First-principles data

r2SCAN+rVV10 gives the (001) face of Ag₂HgGeSe₃S (space group Cm) a surface energy per unit area of 0.4 J/m^2.

r2SCAN gives the (22-1) face of Nb₂Ir₂GeSi (space group P2₁/c) a surface energy per unit area of 2.2 J/m^2.

PBEsol gives the (001) face of TbTa₂Os₂ (space group I4/mmm) a surface energy per unit area of 1.9 J/m^2.

r2SCAN gives the (12-30) surface of InMo3Te3 (space group P63/m) (remark: perhaps lowered by a distortion) a surface energy per unit area of 0.1 J/m^2.

r2SCAN predicts that the (001) face of Ca₇Cu₁₆ZnS₁₆ (space group C2) has a surface energy per unit area of 0.4 J/m^2.

r2SCAN predicts that the (10-1) face of YZrO₃ (space group C2) has a surface energy per unit area of 1.6 J/m^2.

PBEsol gives the (100) surface of NbGe (space group P213) a surface energy per unit area of 1.9 J/m^2.

r2SCAN+U+rVV10 gives the (210) face of In₂V₂O₇ (space group Fd-3m) a surface energy per unit area of 1.3 J/m^2.

r2SCAN gives the (001) face of ordered Ga₀.₇₅Al₀.₂₅N (space group Pm) a surface energy per unit area of 1.9 J/m^2.

r2SCAN gives the (11-21) face of YHgIn (space group P-62m) a surface energy per unit area of 0.8 J/m^2.

r2SCAN+rVV10 predicts that the (112) face of YRe₂SiC (space group Cmcm) has a surface energy per unit area of 2.2 J/m^2.

r2SCAN gives the (100) face of Y₄As₃S (space group I4/mmm) a surface energy per unit area of 0.7 J/m^2.

r2SCAN predicts that the (02-21) face of Ga₃VO₇ (space group R3m) (remark: may be polar) has a surface energy per unit area of 1.2 J/m^2.

r2SCAN predicts that the (0001) face of ScOsGe (space group P-62m) has a surface energy per unit area of 2.2 J/m^2.

r2SCAN gives the (001) face of perovskite BiInO₃ (space group Pna2₁) (remark: may be polar) a surface energy per unit area of 0.9 J/m^2.

r2SCAN gives the (-111) surface of La8RuV7O32 (space group P1) a surface energy per unit area of 0.6 J/m^2.

r2SCAN+rVV10 predicts that the (100) face of K₂ZnSnTe₄ (space group I-42m) has a surface energy per unit area of 0.3 J/m^2.

r2SCAN+rVV10 gives the (10-11) face of icosahedral boron arsenide (B₆As) a surface energy per unit area of 2.4 J/m^2.

r2SCAN predicts that the (100) face of AgAsS (space group Pnma) has a surface energy per unit area of 0.3 J/m^2.

r2SCAN gives the (100) face of Sr₂CdO₃ (space group Cmcm) a surface energy per unit area of 0.7 J/m^2.

r2SCAN+rVV10 gives the (100) face of CuSbS (space group Pnma) a surface energy per unit area of 0.6 J/m^2.

r2SCAN+U gives the (001) face of ZnMnSnO₄ (space group P4₁22) a surface energy per unit area of 1.2 J/m^2.

r2SCAN predicts that the (10-10) face of ThMn₂Co₃ (space group P6/mmm) has a surface energy per unit area of 1.7 J/m^2.

r2SCAN predicts that the (103) face of Cr₂Rh₃ (space group I4/mmm) has a surface energy per unit area of 2.3 J/m^2.